1. gaseous ScCl2(OEt), name: dichloro(ethoxo)scandium: B2GP-PLYP-D3(BJ)//ωB97X-D3(BJ) (remark: not checked against measurements) vertical ionization energy 10.83 eV, adiabatic ionization energy 10.01 eV, vertical electron affinity 0.89 eV, adiabatic electron affinity 1.12 eV, anion vertical detachment energy 1.36 eV
2. gaseous SiCl2(NMe2)2, name: dichlorobis(dimethylamino)silane: ωB97M-V//ωB97X-D3(BJ) (remark: not checked against measurements) vertical ionization energy 8.80 eV, adiabatic ionization energy 8.09 eV
3. gaseous WF6(SMe2), name: (dimethyl sulfide)hexafluorotungsten: ωB97M-V//ωB97X-D3(BJ) (remark: not checked against measurements) vertical ionization energy 10.49 eV, adiabatic ionization energy (the cation is in loosely held pieces) 8.48 eV, vertical electron affinity 1.90 eV, adiabatic electron affinity (the anion is in loosely held pieces) 3.33 eV
4. gaseous WCl3, name: tungsten trichloride: r2SCAN-D4//ωB97X-D3(BJ) (remark: not checked against measurements) vertical ionization energy 8.28 eV, vertical electron affinity 1.35 eV, adiabatic electron affinity 1.73 eV, anion vertical detachment energy 2.50 eV
5. gaseous SnMe3(SiCl3), name: trimethyl(trichlorosilyl)tin: r2SCAN-D4//ωB97X-D3(BJ) (remark: not checked against measurements) vertical ionization energy 9.01 eV, adiabatic ionization energy 8.32 eV, adiabatic electron affinity 0.69 eV, anion vertical detachment energy 1.95 eV
6. gaseous FeH2, name: iron dihydride: r2SCAN-D4//ωB97X-D3(BJ) (remark: not checked against measurements) vertical ionization energy 9.69 eV, adiabatic ionization energy (the cation is rearranged) 7.80 eV, vertical electron affinity 1.27 eV, adiabatic electron affinity 1.26 eV, anion vertical detachment energy 1.28 eV
7. gaseous Fe(C4H6)(CO)2, name: (butadiene)dicarbonyliron: r2SCAN-D4//ωB97X-D3(BJ) (remark: not checked against measurements; a ground state's spin is unsure) vertical ionization energy 7.84 eV, adiabatic ionization energy 6.97 eV, vertical electron affinity 1.44 eV, adiabatic electron affinity 1.98 eV
8. gaseous Si(NH2)(NMe2), name: amido(dimethylamido)silicon: CCSD(T)//ωB97X-D3(BJ) (remark: not checked against measurements) vertical ionization energy 8.51 eV, adiabatic ionization energy 7.95 eV
9. gaseous Zr(MeCp), name: (methylcyclopentadienyl)zirconium: B2GP-PLYP-D3(BJ)//ωB97X-D3(BJ) (remark: not checked against measurements; a ground state's spin is unsure; an electronic state is unsure) vertical ionization energy 5.10 eV, adiabatic ionization energy 5.10 eV, vertical electron affinity 0.75 eV, adiabatic electron affinity 0.79 eV
10. gaseous ZrCp(NMe2), name: (cyclopentadienyl)(dimethylamido)zirconium: r2SCAN-D4//ωB97X-D3(BJ) (remark: not checked against measurements) vertical ionization energy 5.63 eV, adiabatic ionization energy (the cation is rearranged) 5.22 eV, vertical electron affinity 0.30 eV
11. gaseous BF(NH2)2, name: diaminofluoroborane: PBE0-D3(BJ)//ωB97X-D3(BJ) vertical ionization energy 9.55 eV
12. gaseous GaH3(NCMe), name: (acetonitrile)trihydridogallium: PBE0-D3(BJ)//ωB97X-D3(BJ) (remark: not checked against measurements) vertical ionization energy 9.53 eV, adiabatic ionization energy 8.49 eV, adiabatic electron affinity 0.32 eV, anion vertical detachment energy 1.87 eV